Simulation summary

a shorted capacitor of wurtzite AlN (0001) between Ru(0001) electrodes, 8 cation planes thick, hcp Ru strained to fit the film, abrupt single-domain model, with 1 N added for each outermost cation at its top interface, polarized away from the top interface
functional: r2SCAN+rVV10
remark: not checked against measurements; includes any change in the interface's reconstruction
energy change on adding nitrogen to the stoichiometric interface from N2 at 0 K, no correction applied: 0.79 eV per N added

a shorted capacitor of wurtzite Al0.67Sc0.33N (0001) between Mo(110) electrodes, 8 cation planes thick, ordered alloy with zigzag chains of the rarer cation, bcc Mo strained to fit the film, abrupt single-domain model, with 1/3 N added for each outermost cation at its top interface, polarized away from the top interface
functional: LDA on r2SCAN+rVV10 geometries
remark: not checked against measurements; an electrode reconstructed; includes any change in the interface's reconstruction
energy change on adding nitrogen to the stoichiometric interface from N2 at 0 K, no correction applied: -1.60 eV per N added